- PtRhAl4 (P4/mmm), +4.5% uniaxial strain along [100]: DFT (LDA) near-Fermi-level density of states (DOS, window half-width ≈ 0.2 eV) 0.420 states/eV per atom
- GeBiSbTe4 (C2/m), (010) in-plane biaxial strain of +1%, no out-of-plane cell relaxation: DFT (LDA) (remark: doubtful: the average over energy may be far from the value at the Fermi level itself, and can even change the other way) near-Fermi-level density of states (DOS, window half-width ≈ 0.4 eV) 0.440 states/eV per atom